First-principles data

crystal & case & theory & remark & surface excess stress per side of the slab, parallel to the 5.62 Å cell axis (negative if compressive) [N/m] & surface excess stress per side of the slab, at right angles to the 5.62 Å cell axis (negative if compressive) [N/m] & per-face excess shear stress magnitude along the 5.62 Å cell vector [N/m] \\
\hline
freestanding (101)-oriented nonpolar Pbcn ZrO2 thin film with a thickness of 3 cation layers & indices based on a 5.0 × 5.6 × 5.2 Å unit cell, bare surfaces & r²SCAN+rVV10 & not checked against measurements; the Pbcn crystal isn't quite a minimum; the film left that phase as it relaxed, and what it became depends on the search & 0.51 & 4.92 & 0.08 \\